[r²SCAN+rVV10] bare Al(111), surface Al atom (bonded to 9 Al, and to Si of the adsorbate; 0.2 Å above the adsorbate-free surface's top heavy atom) beside reacted Si2Cl6 (split into Cl5Si2 (on Al) and Cl (on Al)), coverage 0.91 per nm² (remark: other products may be lower): shortest bond length Al-Al = 2.83 Å, longest bond length Al-Al = 2.94 Å, bond length Al-Si (to the adsorbate) = 2.50 Å